{"compound": "Al2GeS", "space_group": "#122", "system": "-0.5% biaxial strain in the (110) plane", "method": "SG4", "E_strain [meV per atom]": 0.505, "average in-plane normal stress (+ tensile, − compressive) [GPa]": -0.689}
{"compound": "Ba4P2O", "space_group": "#64", "system": "+1% biaxial strain in the (001) plane, other dimensions held", "method": "PET-MAD-S 1.6 (machine-learned potential)", "E_strain [meV per atom]": 1.847, "average in-plane normal stress (+ tensile, − compressive) [GPa]": 0.902}
{"compound": "Ba2TcH7", "space_group": "#8", "system": "+6.75% shear strain between [001] and [010]", "method": "r²SCAN", "E_strain [meV per atom]": 1.800, "shear stress σ_s [GPa]": 0.590}
{"compound": "TiSnO4", "space_group": "#119", "system": "+1.5% biaxial strain in the (001) plane", "method": "GGA-PBEsol", "E_strain [meV per atom]": 3.912, "average in-plane normal stress (+ tensile, − compressive) [GPa]": 3.465}
{"compound": "ordered Sn0.25Ge0.75", "space_group": "#156", "system": "-1% uniaxial strain along [11-20]", "method": "MACE-MPA-0 (machine-learned potential)", "E_strain [meV per atom]": 0.651, "σ_uniaxial (tensile > 0) [GPa]": -0.797}
{"compound": "AlVO4", "space_group": "#216", "system": "+2% biaxial strain in the (001) plane, other dimensions held", "method": "r²SCAN-L", "E_strain [meV per atom]": 9.404, "average in-plane normal stress (+ tensile, − compressive) [GPa]": 3.993}
{"compound": "ordered Sn0.2Ge0.8Se0.8Te0.2", "space_group": "#160", "system": "-0.75% biaxial strain in the (0001) plane", "method": "DFT-LDA", "E_strain [meV per atom]": 0.852, "average in-plane normal stress (+ tensile, − compressive) [GPa]": -0.799}
{"compound": "MgSiO3", "space_group": "C2/m", "system": "+2.4% biaxial strain in the (001) plane", "method": "optB88-vdW", "E_strain [meV per atom]": 10.35, "average in-plane normal stress (+ tensile, − compressive) [GPa]": 6.483}
{"compound": "GdCuOSe", "space_group": "P4/nmm", "system": "+2.25% uniaxial strain along [100], other dimensions held", "method": "MACE-MPA-0 (machine-learned potential)", "E_strain [meV per atom]": 3.927, "σ_uniaxial (tensile > 0) [GPa]": 3.167}
{"compound": "Li3N", "space_group": "Pm-3m", "system": "+3% uniaxial strain along [001]", "method": "r²SCAN", "E_strain [meV per atom]": 3.551, "σ_uniaxial (tensile > 0) [GPa]": 3.360}
{"compound": "MgHgS2", "space_group": "P3m1", "system": "+2.25% uniaxial strain along [1-100], other dimensions held", "method": "r²SCAN", "E_strain [meV per atom]": 3.176, "σ_uniaxial (tensile > 0) [GPa]": 1.841}
{"compound": "Cs2Pd2PtSe4", "space_group": "Fmmm", "system": "-1.5% biaxial strain in the (010) plane", "method": "MACE-MPA-0 (machine-learned potential)", "E_strain [meV per atom]": 1.110, "average in-plane normal stress (+ tensile, − compressive) [GPa]": -0.394}
{"compound": "Mn2N", "space_group": "P63/mmc", "system": "+1.2% biaxial strain in the (0001) plane", "method": "MACE-MPA-0 (machine-learned potential)", "E_strain [meV per atom]": 2.741, "average in-plane normal stress (+ tensile, − compressive) [GPa]": 3.927}
{"compound": "trigonal Se", "space_group": "P3121", "system": "+1.5% uniaxial strain along [1-100], other dimensions held", "method": "r²SCAN+rVV10", "remark": "doubtful: it relaxed to a cell whose proportions differ from the given one's by over 8%", "E_strain [meV per atom]": 0.399, "σ_uniaxial (tensile > 0) [GPa]": 0.309}
{"compound": "zinc-blende SiGe", "space_group": "F-43m", "system": "+3.6% uniaxial strain along [001], other dimensions held", "method": "MS2", "E_strain [meV per atom]": 12.75, "σ_uniaxial (tensile > 0) [GPa]": 5.242}
{"compound": "delta-AuSn", "space_group": "#194", "system": "+2.4% biaxial strain in the (0001) plane", "method": "GGA-PBEsol", "remark": "doubtful", "E_strain [meV per atom]": 12.33}
{"compound": "chalcopyrite AgAlSe2", "system": "+2% uniaxial strain along [100]", "method": "GGA-PBEsol", "E_strain [meV per atom]": 1.068, "σ_uniaxial (tensile > 0) [GPa]": 0.726}
{"compound": "Ga2GeTe", "space_group": "#122", "system": "+3% biaxial strain in the (001) plane, other dimensions held", "method": "optPBE-vdW", "E_strain [meV per atom]": 13.86, "average in-plane normal stress (+ tensile, − compressive) [GPa]": 2.491}
{"compound": "AgBC4N4", "space_group": "P-43m", "system": "-2% uniaxial strain along [001]", "method": "GGA-PBEsol", "E_strain [meV per atom]": 0.172, "σ_uniaxial (tensile > 0) [GPa]": -0.148}
{"compound": "ordered Ga0.25Al0.75N", "space_group": "#166", "system": "-1.5% uniaxial strain along [1-100]", "method": "PET-OMat-S (machine-learned potential)", "E_strain [meV per atom]": 2.879, "σ_uniaxial (tensile > 0) [GPa]": -7.136}
{"compound": "ZnTe", "space_group": "F-43m", "system": "+2.25% biaxial strain in the (111) plane, other dimensions held", "method": "DFT-LDA", "E_strain [meV per atom]": 10.76, "average in-plane normal stress (+ tensile, − compressive) [GPa]": 2.751}
{"compound": "Cs2HfCl4Br2", "space_group": "#12", "system": "+1% biaxial strain in the (100) plane", "method": "PET-OMAD-S (machine-learned potential)", "E_strain [meV per atom]": 0.415, "average in-plane normal stress (+ tensile, − compressive) [GPa]": 0.195}
{"compound": "CaWO4", "space_group": "#13", "system": "-0.8% biaxial strain in the (100) plane", "method": "r²SCAN", "E_strain [meV per atom]": 0.928, "average in-plane normal stress (+ tensile, − compressive) [GPa]": -1.493}
{"compound": "SnSi2", "space_group": "Imma", "system": "-2.25% biaxial strain in the (001) plane, other dimensions held", "method": "MACE-MPA-0 (machine-learned potential)", "E_strain [meV per atom]": 12.16, "average in-plane normal stress (+ tensile, − compressive) [GPa]": -3.697}
{"compound": "Ru", "system": "+1.5% uniaxial strain along [0001]", "method": "r²SCAN", "remark": "doubtful", "E_strain [meV per atom]": 5.151}
{"compound": "Cd3Hg2Se5", "space_group": "R3m", "system": "-0.5% biaxial strain in the (10-10) plane", "method": "r²SCAN", "E_strain [meV per atom]": 0.299, "average in-plane normal stress (+ tensile, − compressive) [GPa]": -0.332}
{"compound": "MgCN2", "space_group": "R-3m", "system": "+3% uniaxial strain along [0001], other dimensions held", "method": "GGA-PBEsol", "E_strain [meV per atom]": 11.13, "σ_uniaxial (tensile > 0) [GPa]": 11.07}
{"compound": "ordered In0.75Al0.25P0.75As0.25", "space_group": "#38", "system": "+1.2% biaxial strain in the (010) plane", "method": "r²SCAN", "E_strain [meV per atom]": 3.120, "average in-plane normal stress (+ tensile, − compressive) [GPa]": 1.650}
{"compound": "MgCd2S3", "space_group": "#119", "system": "+1.5% uniaxial strain along [001], other dimensions held", "method": "GGA-PBEsol", "E_strain [meV per atom]": 0.921, "σ_uniaxial (tensile > 0) [GPa]": 1.055}
{"compound": "Zr3GeO8", "space_group": "I-42m", "system": "-1% biaxial strain in the (110) plane", "method": "PET-MAD-S 1.6 (machine-learned potential)", "E_strain [meV per atom]": 2.480, "average in-plane normal stress (+ tensile, − compressive) [GPa]": -3.786}
{"compound": "AgCu2PS4", "space_group": "#31", "system": "+2.4% uniaxial strain along [010], other dimensions held", "method": "PET-MAD-S 1.6+D3(BJ) (machine-learned potential)", "E_strain [meV per atom]": 3.256, "σ_uniaxial (tensile > 0) [GPa]": 2.351}
{"compound": "La2Zn2AsSbO2", "space_group": "#99", "system": "+0.8% biaxial strain in the (001) plane", "method": "MACE-MPA-0 (machine-learned potential)", "E_strain [meV per atom]": 0.929, "average in-plane normal stress (+ tensile, − compressive) [GPa]": 0.909}